Computed values

At the one-shot HSE06 on r2SCAN+rVV10 orbitals and geometries level, a T-phase (P42/nmc) Hf0.5Zr0.5O2 (100) film with 8 layers of metal ions and vacuum on both sides (indexing cell: 3.6 × 3.6 × 5.2 Å, cation order: alternating Hf/Zr planes, adsorbates: none) (remark: this method missed its lab check; it may have no barrier to the lower form; only metastable; the k-mesh can miss a band edge) shows an ionisation potential from the bulk valence band maximum averaged over the two faces of 7.93 eV.